Simulation summary

Formula & Space group & System & Theory & Remark & Result \\
\hline
(Zn, Ta) co-doped anatase TiO$_2$ (2 Zn_Ti + 4 Ta_Ti in 12 f.u.) & - & most stable arrangement identified, cell fully relaxed at 0 GPa & LDA & the same calculation in r2SCAN+rVV10 missed its lab check; these methods wrongly put other TiO2 phases below rutile & energy difference ΔE relative to the rutile structure 9.0 meV per formula unit \\
aqueous cleavage of the Ga-O bond of Ga(OH)2(H2O)-OIn(OH)2(H2O) (a cluster model of an oxide of In, Ga, Zn or Sn, such as IGZO or ITO) by HF2⁻ & - & 1 M etchant, 3 more waters treated explicitly, bond from the metal to the incoming group forms first & r²SCAN-D4/SMD//B3LYP-D4 & this method missed its lab check; the change with temperature is unreliable; rough, as its top isn't a saddle; the metal has fewer neighbors than in many solids, so may react far more easily than its film; the metal may hold too few waters; ωB97M-V's barriers on metals are below measured ones; forms with a further bridge, which can be much lower, were left out & log₁₀(k$_{TST}$/s⁻¹) per bond (80 °C, [etchant] = 1 M) 7.1 \\
clean hexagonal La$_2$O$_3$(0001) & - & surface O atom (bonded to 3 La, and to Si of the adsorbate; 0.7 Å above the adsorbate-free surface's top heavy atom; one of 2 alike) beside reacted Si2Cl6 (split into Cl4Si2 (on La and O) and 2 × Cl (on La)), 0.83 nm⁻² coverage & r²SCAN on r²SCAN+rVV10 geometries & other products may be lower & Bader effective charge of oxygen in the ground state -1.55 e; max–min spread in initial-state O 1s chemical shifts among like atoms 0.12 eV \\
the reaction Si3H8* → SiH3SiH2* + SiH3* on Si-terminated PtSi(011) (axes b < a < c) precovered with 5.1 F per nm² & - & 1.58 nm² cell & optB88-vdW//rev-vdW-DF2 & the same calculation in rev-vdW-DF2 missed its lab check on clean surfaces' barriers; the barrier may be too high, as the path starts above the reactants' lowest state; the surface itself rearranges; the layer rearranges into a higher form than its reference, and a lower one may exist; the clean surface was searched harder than the layer & change in transition-state energy from the clean surface, with both energies relative to the gas 2.59 eV \\
Si-Si scission by NH$_2$O⁻(aq) (Si model cluster: SiH$_2$F-SiH$_3$) & - & with 3 extra explicit water molecules and 1 M etchant, via an associative route & ωB97M-V/SMD//B3LYP-D4 & this method missed its lab check; no saddle was found, so a constrained structure stands in for it & electronic energy of the first transition state (Si-O bond formation) relative to the separated reactants -26.9 kJ mol⁻¹ \\
polar Pca2_1 Hf$_{0.5}$Zr$_{0.5}$O$_2$(001) slab between the O faces of two RuO$_2$(100) electrodes shorted together & - & 8 cation planes thick, ordered alloy, rutile RuO2 strained to fit the film, abrupt single-domain model, polarization counted from cubic fluorite, with 1/2 N added for each outermost cation at its top interface & RPBE on r²SCAN+rVV10 geometries & not checked against measurements; sensitive to spin & Δ[(φ$_n$,top + φ$_n$,bottom)/2] between polarization states (up − down) 0.75 eV \\
alpha-Al$_2$O$_3$ & R$\bar{3}$c, No. 167 & H–Zn defect pair (H$_{\mathrm{i}}$–Zn$_{\mathrm{Al}}$), charge +2, spin 1, about C1 symmetry, nucleus: H with 1 O at 0.99 Å, part of the defect, 2.93 Å from the atom with the most spin & DD-PBE0 on HSE06 geometries & - & A$_{iso}$(¹H) -0.28 MHz; electron–nuclear dipolar coupling A$_{dip}$ of ¹H (A∥ = A$_{iso}$ + 2A_dip) 2.38 MHz; net unpaired spin inside the atomic Voronoi polyhedron 0.001 electrons \\
non-crystalline In-Zn oxide of metal composition In:Zn = 1:3 & - & In atom (bonded to 6 O; 3.54 Å from the defect) at an O vacancy with one H 3.4 Å away (charge -1; as H on metal; the missing O was bonded to 4 Zn; the metals nearest to the vacant site are In at 1.8 Å, Zn at 1.9 Å, Zn at 1.9 Å, Zn at 2.7 Å and Zn at 3.1 Å) & r2SCAN & not checked against measurements; a learned potential made the glass; it may ionize in a larger cell; metals trap two of the electrons, and in HSE06 such forms are almost never as stable as charge +1; without the cell's charged background, about 0.2 eV higher per unit of positive charge; with the core hole its sign may differ & initial-state ΔBE(In 1s) vs. the In mean in the defect-free film -0.55 eV; initial-state contribution to the In 1s binding energy shift, referenced to the same atom with no defect present 0.02 eV \\
IrAl & Pm-3m & Bi migration by the vacancy mechanism, on Al's site, paired with a vacancy of Al & RPBE on r²SCAN geometries & not checked against measurements; an upper bound; activation energies built on it missed their lab check & 3D migration barrier 1.80 eV; highest transition-state energy among the impurity hops, referenced to the ground-state impurity–vacancy complex 0.99 eV \\
monoclinic HfO$_2$ & - & Y–Al defect pair (YHf–AlHf), charge -1, spin 1/2, about C1 symmetry, nucleus: Al with 6 O at 1.85 to 2.16 Å, part of the defect, 1.88 Å from the atom with the most spin & r²SCAN on HSE06 geometries & this charge is never the stable one & e²qQ/h of ²⁷Al -3.40 MHz; net unpaired spin inside the atomic Voronoi polyhedron -0.005 electrons \\
H-free amorphous silicon oxycarbide with 9 at.% C (Si$_{42}$C$_{10}$O$_{64}$ model) & - & reaction Si-O + H2S → Si-SH + H-O of one molecule with one Si-O bond, in the pre-reaction complex at one 1.68 Å bond selected for its low-energy transition state, attacked Si coordinated to 3 O and 1 C, leaving O to 2 Si at 125° to that bond & r²SCAN+rVV10 & the glass is a bond-switching model & separation between the Si under attack and the departing O 1.68 Å; distance between the attacked Si and the S of the molecule 4.55 Å; separation between the incoming molecule's S and the transferred H 1.34 Å; interatomic distance between the departing O and the migrating H 3.18 Å \\
the aqueous cleavage of the Si-O bond of Si(OSiH3)(OH)2-OSiH3 (a cluster model of SiO2) by HF2⁻ & - & 1 further explicit water, etchant at 1 mol/L, associative path & ωB97M-V/SMD//B3LYP-D4 & this method missed its lab check; with so few waters the barrier may be far off & electronic part (gas phase) of the Gibbs activation barrier at 25 °C -120.2 kJ mol⁻¹; continuum solvation correction ΔΔG_solv to the free-energy barrier at 25 °C 92.4 kJ mol⁻¹; ΔZPE‡ at 25 °C 12.2 kJ mol⁻¹; thermal enthalpy term ΔH‡_therm of the Gibbs energy of activation at 25 °C -1.2 kJ mol⁻¹; activation entropy term −TΔS‡ at 25 °C 55.0 kJ mol⁻¹ \\